Simulation summary

r²SCAN ΔSCF run on amorphous InGaZnO₄ generated with a cooling rate of 3 K/ps, O atom (of a hydroxyl; neighbours Ga at 1.84 Å (which has 4 O), Zn at 2.00 Å (5 O); H at 1.001 Å; 1.0 Å from the defect) at interstitial H (charge -1; as a hydroxyl; nearest metals Ga at 2.2 Å, In at 2.5 Å, Zn at 2.6 Å, Ga at 2.7 Å and Ga at 2.8 Å) (remark: a learned potential made the glass; it may ionize in a larger cell; metals trap two of the electrons, and in HSE06 such forms are almost never as stable as charge +1; includes a lasting rearrangement of the glass; without the cell's charged background, about 0.2 eV higher per unit of positive charge) finished: O 1s core-level binding energy shift relative to the O average in the defect-free film = 1.14 eV
HSE06 ΔSCF on r²SCAN+rVV10 geometries run on dried a-SiO₂ with strained, exposed Si atoms and 1.4 free OH groups per nm², O atom (bonded to H and C; donating an H bond to O) of intact adsorbed CF3COOH, 0.69 nm⁻² coverage (remark: not checked against measurements; one small patch, and a learned potential made the glass; the surface is metastable, as it has a lower form; at best metastable, as a reacted form is lower; less sure, as electrons probably drifted into a level that the hole pulls down) finished: binding-energy shift ΔEb of the O 1s photoemission peak, taking O attached to both H and C in gas-phase CF₃COOH as zero = -0.21 eV